{"formula": "hydroxylated α-cristobalite SiO2(101) (single silanols, 4.9 OH/nm²)", "case": "C atom (bonded to H and 3 C; one of 3 alike) of intact adsorbed La(iPrCp)3, coverage 0.61 per nm²", "xc": "r2SCAN ΔSCF on r2SCAN+rVV10 geometries", "remark": "not checked against measurements", "core-level C 1s binding-energy shift (relative to C bonded to H and 3 C in gaseous La(iPrCp)3) [eV]": -0.52, "initial-state part of the C 1s shift (relative to C bonded to H and 3 C in gaseous La(iPrCp)3) [eV]": -0.04, "final-state (screening) part of the C 1s shift (relative to C bonded to H and 3 C in gaseous La(iPrCp)3) [eV]": -0.48}